First-principles data

Within r2SCAN+rVV10, K₃Au₃Bi₂ [C2/m] is found to have a ρ of 7.11 g/cm^3, a signed distance to the hull of all other phases (positive above) of 37 meV atom⁻¹ and a cohesive energy of 2.78 eV per atom.

Be₃B₂O₆ [Cm] was studied in r2SCAN meta-GGA, where its ρ equals 3.10 g/cm^3 and its cohesive energy equals 6.44 eV per atom.

ScOs₃B₄ [Cmcm] was studied in r2SCAN meta-GGA, where its ρ equals 12.82 g/cm^3, its cohesive energy equals 7.14 eV per atom and its DOS at the Fermi level equals 0.20 per eV per atom.

potassium tetrabromoplatinate [P4/mmm] was studied in r2SCAN+rVV10, where its ρ equals 4.33 g/cm^3, its signed distance to the hull of all other phases (positive above) equals 36 meV atom⁻¹ and its cohesive energy equals 3.25 eV per atom.

Within DFT (PBE), Dy₂CBr₂ [P3̄m1] is found to have a ρ of 6.23 g/cm^3.

CaBeAsH [P3m1] was studied in r2SCAN+rVV10, where its ρ equals 3.60 g/cm^3, its signed distance to the hull of all other phases (positive above) equals -103 meV atom⁻¹ and its cohesive energy equals 3.75 eV per atom.

Within r2SCAN meta-GGA, GaCr₄Se₈ [F4̄3m] is found to have a ρ of 5.35 g/cm^3, a signed distance to the hull of all other phases (positive above) of 4 meV atom⁻¹, a cohesive energy of 3.63 eV per atom and a DOS at the Fermi level of 0.64 per eV per atom.

Th₂N₂Po [I4/mmm] was studied in r2SCAN+rVV10, where its ρ equals 10.34 g/cm^3, its signed distance to the hull of all other phases (positive above) equals -367 meV atom⁻¹ and its cohesive energy equals 7.00 eV per atom.

Within r2SCAN+rVV10, AgPbAuO₂ [C2/c] is found to have a ρ of 10.43 g/cm^3, a signed distance to the hull of all other phases (positive above) of 47 meV atom⁻¹ and a cohesive energy of 3.77 eV per atom.

Within r2SCAN+U, Cr₃MoO₈ [C2/m] is found to have a ρ of 5.19 g/cm^3 and a DOS at the Fermi level of 0.075 per eV per atom.

Within DFT (PBE), Na₃NbS₄ [I4̄3m] is found to have a ρ of 2.57 g/cm^3, a signed distance to the hull of all other phases (positive above) of 35 meV atom⁻¹ and a cohesive energy of 3.91 eV per atom.

Sr₅As₃H [P6₃/mcm] was studied in r2SCAN+rVV10, where its ρ equals 4.52 g/cm^3, its signed distance to the hull of all other phases (positive above) equals -32 meV atom⁻¹ and its cohesive energy equals 3.64 eV per atom.

Within r2SCAN+rVV10, calcium metaborate dihydrate [C2/c] is found to have a ρ of 2.58 g/cm^3, a signed distance to the hull of all other phases (positive above) of 6 meV atom⁻¹ and a cohesive energy of 5.28 eV per atom. In the lab, CaB2O2(OH)4 (C2/c) shows a density of 2.54 g/cm³ (vimsite).

K₂CuVSe₄ [Fddd] (without spin polarization) was studied in DFT (PBE), where its ρ equals 3.68 g/cm^3 and its cohesive energy equals 3.55 eV per atom.

NaLiSc₂O₄ [Pmma] was studied in r2SCAN meta-GGA, where its ρ equals 3.56 g/cm^3, its signed distance to the hull of all other phases (positive above) equals 54 meV atom⁻¹ and its cohesive energy equals 5.89 eV per atom.

Ni3Cu [R-3m] was studied in r2SCAN meta-GGA, where its ρ equals 9.27 g/cm^3, its signed distance to the hull of all other phases (positive above) equals 14 meV atom⁻¹, its cohesive energy equals 4.45 eV per atom and its DOS at the Fermi level equals 0.97 per eV per atom.

Sr₂PdH₄ [R3m] was studied in r2SCAN+rVV10, where its ρ equals 4.11 g/cm^3, its signed distance to the hull of all other phases (positive above) equals 117 meV atom⁻¹ and its cohesive energy equals 3.06 eV per atom.

RbCaSb [P4/nmm] was studied in r2SCAN+rVV10, where its ρ equals 3.40 g/cm^3, its signed distance to the hull of all other phases (positive above) equals -85 meV atom⁻¹ and its cohesive energy equals 2.94 eV per atom.

YMn₂Ge₂ [I4/mmm] was studied in r2SCAN meta-GGA, where its ρ equals 6.31 g/cm^3, its signed distance to the hull of all other phases (positive above) equals -84 meV atom⁻¹ and its cohesive energy equals 4.26 eV per atom. Experimentally, YMn2Ge2 (I4/mmm) has a density of 6.63 g/cm³ (ThCr2Si2 type, powder, 293 K, from lattice constants, neutron diffraction).

Within r2SCAN+U, Mn₂O(PO₄) [C2/c] is found to have a ρ of 3.97 g/cm^3 and a signed distance to the hull of all other phases (positive above) of 15 meV atom⁻¹.

cubic spinel ZnV₂O₄ was studied in r2SCAN meta-GGA, where its ρ equals 5.26 g/cm^3, its signed distance to the hull of all other phases (positive above) equals -39 meV atom⁻¹ and its cohesive energy equals 5.57 eV per atom. In the lab, it shows a density of 5100 kg/m³.

mercury(II) fluoride [I4₁/amd] was studied in DFT (PBE), where its ρ equals 5.61 g/cm^3, its signed distance to the hull of all other phases (positive above) equals 21 meV atom⁻¹ and its cohesive energy equals 2.22 eV per atom. Experiment gives HgF2 (Fm-3m) a cohesive energy of 2.25 eV per atom (heats of formation).

Within DFT (PBE), NaCrTe₂ [R3̄m] is found to have a ρ of 5.15 g/cm^3, a signed distance to the hull of all other phases (positive above) of -9 meV atom⁻¹ and a cohesive energy of 3.01 eV per atom.

BaV2Cl6 [P-31m] was studied in r2SCAN+U, where its ρ equals 3.04 g/cm^3.